Ce7CoBr12 (#1); r²SCAN+rVV10; volume 33 Å³/atom
KCrO3(IO3) (#14); r²SCAN+rVV10; volume 15 Å³/atom